With HSE06 on r²SCAN geometries, we obtain for an O atom (bonded to 2 In, 1 Ga and 1 Zn; 2.84 Å from the defect) at an O vacancy holding two H (charge +2; as one H on metal and a hydroxyl; the missing O was bonded to 1 In, 1 Ga and 1 Zn; nearest metals Zn at 1.9 Å, In at 2.1 Å, Ga at 2.7 Å, Zn at 3.4 Å and Zn at 3.4 Å) in low-density amorphous structure of InGaZnO₄ at 5.53 grams per cubic centimetre (remark: such values missed their lab check; a learned potential made the glass; the sign means little, as η is near 1) a quadrupole coupling C_Q of ¹⁷O of 2.88 MHz.
Calculations on an O atom (bonded to 1 In and 3 Zn at 1.96 to 2.14 Å) in amorphous In-Zn oxide (In:Zn = 1:5) (defect-free, quenched sample 1) with r²SCAN with semicore states (remark: such values missed their lab check; a learned potential made the glass) yield a quadrupole coupling C_Q of ¹⁷O of -2.02 MHz.